At the DFT-PBE level, Bi4AsO4Br (C2/m) (pressure: 2 GPa) shows a lattice parameter a of 12.78 Å, a lattice constant b of 3.898 Å, a unit-cell parameter c of 8.029 Å, a volumetric mass density of 9.086 g/cc, a mean distance to the closest neighbouring atom of 2.443 Å and a shortest bond length from Bi to its first coordination sphere of 2.233 Å.